First-principles data

r2SCAN+rVV10 gives EtCOOH adsorbed on Ru(0001), with a full layer of H in fcc hollows (coverage 0.99 per nm², intact) a net Bader charge on the adsorbate of -0.03 e and a work function change on adsorption of -0.22 eV. rev-vdW-DF2 gives adsorbed atomic Cl on Si-terminated, (112)-oriented tetragonal MoSi2 predosed with O to a coverage of 9.7 × 10¹⁴ atoms/cm² (slab area 1.24 × 10⁻¹⁴ cm² per cell) (remark: the surface itself rearranges; the layer rearranges into a lower form than its reference; the layer has a lower arrangement that the search missed; the search may have missed a lower arrangement of the layer; may include a further rebuilding of the surface) a net Bader charge on the adsorbate of -0.70 e, a work function change on adsorption of 0.20 eV and a highest harmonic wavenumber of the adsorbate of 334 cm-1. r2SCAN+rVV10 gives HCl adsorbed on a-Si2N2O (1.7 NH2 nm⁻², 3.4 OH nm⁻², 3.4 NH nm⁻²) (intact molecule, surface coverage 0.85 nm^-2) (remark: one small patch, and a learned potential made the glass; the surface is metastable, as it has a lower form; at best metastable, as a reacted form is lower in r2SCAN+rVV10) a net Bader charge on the adsorbate of -0.04 e and a vacuum level shift on adsorption of 0.41 eV. rev-vdW-DF2 predicts that BF2_ads on rhodium (111) has a net Bader charge on the adsorbate of 0.03 e, a work function change on adsorption (one adsorbate per 1.01 nm²) of 0.35 eV and a highest harmonic wavenumber of the adsorbate of 1232 cm-1. r2SCAN+rVV10 gives H2Se on fluorinated α-Al2O3(0001) with 15.3 bridging F/nm² (intact molecule, surface coverage 0.73 nm^-2) a net Bader charge on the adsorbate of 0.02 e and a vacuum level shift on adsorption of 0.15 eV. rev-vdW-DF2 predicts that CH2CHCH2 adsorbed on Co/Si-terminated CoSi(100) has a net Bader charge on the adsorbate of -0.68 e, a work function change on adsorption (one adsorbate per 1.17 nm²) of -0.30 eV and a highest harmonic wavenumber of the adsorbate of 3109 cm-1. rev-vdW-DF2 predicts that HCl adsorbed on Mo(110) precovered with 5.3 Cl per nm² (1.12 nm² cell) (remark: an adsorbed state may be short-lived) has a net Bader charge on the adsorbate of -0.05 e, a work function change on adsorption of -0.08 eV and a highest harmonic wavenumber of the adsorbate of 1888 cm-1. r2SCAN+rVV10 predicts that Sn(OMe)4 adsorbed on bare Cu(111) (intact molecule, surface coverage 1.14 nm^-2) (remark: partly dissociated, with a bond stretched by over 18%) has a net Bader charge on the adsorbate of -0.85 e and a work function change on adsorption of -0.70 eV. rev-vdW-DF2 predicts that Ti(CH3CH(CH3)O)(NH) on the mixed N/Ti termination of TiN(100) has a net Bader charge on the adsorbate of -0.34 e, a work function change on adsorption (one adsorbate per 1.07 nm²) of -0.03 eV and a highest harmonic wavenumber of the adsorbate of 3434 cm-1. rev-vdW-DF2 gives SiOCH(CH3)2* on Si-terminated TiSi2(021) (C49 phase, cell with a < c < b) a net Bader charge on the adsorbate of -0.11 e, a work function change on adsorption (one adsorbate per 1.36 nm²) of -0.42 eV and a highest harmonic wavenumber of the adsorbate of 3022 cm-1. rev-vdW-DF2 gives Ta(CH3)I4 adsorbed on the (110) facet of Al3Ta with Al as the terminating layer a net Bader charge on the adsorbate of -1.75 e, a work function change on adsorption (one adsorbate per 1.4 nm²) of 0.53 eV and a highest harmonic wavenumber of the adsorbate of 2996 cm-1. rev-vdW-DF2 predicts that H adatom on the Ir(111) surface with an initial CO areal density of 5.6 nm⁻² (slab area 1.61 × 10⁻¹⁴ cm² per cell) has a net Bader charge on the adsorbate of -0.06 e, a work function change on adsorption of -0.01 eV and a highest harmonic wavenumber of the adsorbate of 2107 cm-1. r2SCAN+rVV10 gives RuO4 adsorbed on the bare (110) facet of W (intact molecule, surface coverage 0.88 nm^-2) (remark: partly dissociated, with a bond stretched by over 18%; at best metastable, as a reacted form is lower in r2SCAN+rVV10) a net Bader charge on the adsorbate of -2.69 e and a work function change on adsorption of 0.10 eV. rev-vdW-DF2 predicts that AlCl3/θ-CuAl2(001) (Al termination, Cl precoverage 8.2 nm⁻²) (slab area 1.46 × 10⁻¹⁴ cm² per cell) (remark: the surface itself rearranges; the layer rearranges into a higher form than its reference, and a lower one may exist; an adsorbed state may be short-lived) has a net Bader charge on the adsorbate of -1.05 e, a work function change on adsorption of 0.03 eV and a highest harmonic wavenumber of the adsorbate of 517 cm-1. r2SCAN+rVV10 gives EtSH adsorbed on bare monoclinic HfO2(-111) (coverage 0.76 per nm², intact) (remark: at best metastable, as a reacted form is lower in r2SCAN+rVV10) a net Bader charge on the adsorbate of 0.04 e and a vacuum level shift on adsorption of -0.34 eV. r2SCAN+rVV10 gives H2S adsorbed on α-cristobalite SiO2(101) with 4.9 F per nm² (coverage 0.61 per nm², intact) a net Bader charge on the adsorbate of 0.03 e and a vacuum level shift on adsorption of -0.03 eV. rev-vdW-DF2 predicts that Al(N(CH3)2)Cp adsorbed on Al-terminated Al3Ti(110) has a net Bader charge on the adsorbate of -0.70 e, a work function change on adsorption (one adsorbate per 1.4 nm²) of -0.68 eV and a highest harmonic wavenumber of the adsorbate of 3137 cm-1. rev-vdW-DF2 predicts that Ta(cyclo[CCHCHCHCH])(CO)4 adsorbed on Si-terminated TaSi2(10-12) (remark: the surface itself rearranges) has a net Bader charge on the adsorbate of -3.43 e, a work function change on adsorption (one adsorbate per 2.04 nm²) of -0.56 eV and a highest harmonic wavenumber of the adsorbate of 3148 cm-1. r2SCAN+rVV10 gives C2H6 on amorphous Si3N4 (4.3 NH2 and 4.3 NH per nm²) (intact molecule, surface coverage 0.86 nm^-2) (remark: one small patch, and a learned potential made the glass; the surface is metastable, as it has a lower form) a net Bader charge on the adsorbate of -0.01 e and a vacuum level shift on adsorption of 0.06 eV. r2SCAN+rVV10 predicts that SiMe4 adsorbed on bare CoSi2(111), ending in a Si-Co-Si trilayer (intact molecule, surface coverage 0.91 nm^-2) has a net Bader charge on the adsorbate of -0.04 e and a work function change on adsorption of -0.10 eV. rev-vdW-DF2 predicts that CCCCC(ads) on Al3Sc(111) with Al/Sc termination has a net Bader charge on the adsorbate of -3.45 e, a work function change on adsorption (one adsorbate per 1.16 nm²) of 0.15 eV and a highest harmonic wavenumber of the adsorbate of 1707 cm-1. rev-vdW-DF2 predicts that atomic H adsorbed on Ni/Si-terminated NiSi(111) precovered with 1.3 (Cp) per nm² (slab area 1.54 × 10⁻¹⁴ cm² per cell) has a net Bader charge on the adsorbate of -0.64 e, a work function change on adsorption of 0.01 eV and a highest harmonic wavenumber of the adsorbate of 1999 cm-1. r2SCAN+rVV10 gives HCl adsorbed on freestanding monolayer h-BN (intact molecule, surface coverage 0.74 nm^-2) a net Bader charge on the adsorbate of -0.04 e and a vacuum level shift on adsorption of 0.41 eV. r2SCAN+rVV10 predicts that tBuCOOH adsorbed on diamond(100)-(2×1), with one H on each dimer atom (intact molecule, surface coverage 0.99 nm^-2) has a net Bader charge on the adsorbate of -0.02 e and a vacuum level shift on adsorption of -0.21 eV.